Calculated properties

r2SCAN predicts that Zr4N3 (zirconium nitride) (I4/mmm, tetragonal) has a magnetization M of 0.00 μ_B/atom.
r²SCAN+rVV10 predicts that Sn2GeI6 (R-3) has a magnetization M of 0.00 μ_B/atom.
r2SCAN predicts that BN (P63/mmc) has a magnetization M of 0.00 μ_B/atom.
r2SCAN predicts that ZnBe2Te3 (zinc beryllium telluride) (Cc, monoclinic) has a magnetization M of 0.00 μ_B/atom.
r2SCAN gives Zn3BeSe4 (zinc beryllium selenide) (P-4m2, tetragonal) a magnetization M of 0.00 μ_B/atom.
PBEsol gives Co2Be2B (cobalt beryllium boride) (P-3m1, trigonal) a magnetization M of 0.00 μ_B/atom.
PBEsol predicts that Rh4Cd3Pb (Im-3m) has a magnetization M of 0.00 μ_B/atom.
r²SCAN+rVV10 predicts that ordered KCuSe0.5S0.5 (P-6m2, hexagonal) has a magnetization M of 0.00 μ_B/atom.
HSE06 predicts that Li3HfTa2Ir3Ga2Si (Imm2, orthorhombic) has a magnetization M of 0.00 μ_B/atom.
r2SCAN predicts that BaYbMg3F10 (barium ytterbium magnesium fluoride) (P21/c, monoclinic) has a magnetization M of 0.00 μ_B/atom.
r2SCAN predicts that Sc3ReC4 (scandium rhenium carbide) (Immm, orthorhombic) has a magnetization M of 0.00 μ_B/atom.
r2SCAN predicts that U2Cr2C3 (uranium chromium carbide) (C2/m, monoclinic) (remark: the magnetic order is undecided) has a magnetization M of 0.00 μ_B/atom.
r²SCAN+rVV10 gives intermetallic RuRh3In4 (Im-3m, cubic) a magnetization M of 0.00 μ_B/atom.
r2SCAN predicts that Li3AuAl4Te8 (lithium gold aluminum telluride) (P-4, tetragonal) has a magnetization M of 0.00 μ_B/atom.
r²SCAN+rVV10 predicts that technetium tribromide (Pmmn, orthorhombic) has a magnetization M of 0.00 μ_B/atom.
r2SCAN predicts that TaMo2S6 (tantalum molybdenum sulfide) (Cmcm, orthorhombic) has a magnetization M of 0.00 μ_B/atom.
r²SCAN+rVV10 predicts that lithium phosphide (P63/mmc, hexagonal) has a magnetization M of 0.00 μ_B/atom.
r2SCAN predicts that ordered Mg0.125Zn0.875O (Cm, monoclinic) has a magnetization M of 0.00 μ_B/atom.
r²SCAN+rVV10 predicts that copper(I) dicyanamide (Cmcm, orthorhombic) has a magnetization M of 0.00 μ_B/atom.
r2SCAN predicts that intermetallic TiIn3 (I4/mmm, tetragonal) has a magnetization M of 0.00 μ_B/atom.
r2SCAN gives Zr2ON2 (Ibca) a magnetization M of 0.00 μ_B/atom.
r2SCAN gives intermetallic LaNiBi (F-43m, cubic) a magnetization M of 0.00 μ_B/atom.
HSE06 predicts that CuSbTeSe (Pnma) has a magnetization M of 0.00 μ_B/atom.
r²SCAN+rVV10 gives Pb6ZrTe8 (Fm-3m) a magnetization M of 0.00 μ_B/atom.